Simulation summary

formula  system  functional  remark  lower limit of log10 r_uptake(Mo(110)) − log10 r_uptake(HfO2) at 150 °C  lower limit of log10 r_uptake(Mo(110)) − log10 r_uptake(HfO2) at 250 °C  lower limit of log10 r_uptake(Mo(110)) − log10 r_uptake(HfO2) at 350 °C  upper limit of log10(R_Mo(110)/R_HfO2) for uptake at 150 °C  upper limit of log10(R_Mo(110)/R_HfO2) for uptake at 250 °C  upper limit of log10(R_Mo(110)/R_HfO2) for uptake at 350 °C
Mo(110) (clean) vs. a-HfO2 (6.7 OH nm⁻²)  initial uptake of bis(ethylbenzene)molybdenum with no inhibitor, 10 Pa precursor partial pressure  transition-state theory on rev-vdW-DF2//r²SCAN+rVV10 (no better than guessing on published processes)  this method missed its lab check on sticking probabilities; first steps on ideal surfaces, not a film's selectivity; one patch of a glass that a learned potential made; the limits are for a further step that takes 1 s or no time; this approach missed its lab check on selectivity; uptake on HfO2 may be too low; uptake on Mo(110) may be too high  10.9  10.0  9.3  12.6  14.0  14.9